Calculated properties

Crystal & Symmetry & Functional & Result \\
\hline
SrCaSi & Pnma & DFT-r2SCAN & net magnetic moment μ 0.00 μB per atom \\
TiFeRuSi & F-43m & DFT-r2SCAN & rigidity modulus 148 GPa; Young's modulus 373 GPa \\
cubic CsPbCl3 & Pm-3m & DFT-HSE06 & calculated direct gap E$_g$^dir 2.65 eV \\
Ba$_2$LaTaO$_6$ & P2$_1$/c & DFT-r2SCAN & net magnetic moment μ 0.00 μB per atom \\
β-LiRhO$_2$ & - & DFT-r2SCAN & net magnetic moment μ 0.00 μB per atom \\
YBiO$_2$Br$_2$ & Pmma & DFT-r2SCAN & net magnetic moment μ 0.00 μB per atom \\
Ba$_3$Sc$_2$O$_5$S & P4/mmm & DFT-PBEsol & mean atomic volume 17.4 A^3/atom \\
RhPb$_2$ & I4/mcm & DFT-PBE & density 12.52 g/cm^3; energy above the convex hull of competing phases -3 meV/atom; E$_{coh}$ 3.93 eV atom⁻¹; D(E$_F$) 0.57 per eV per atom \\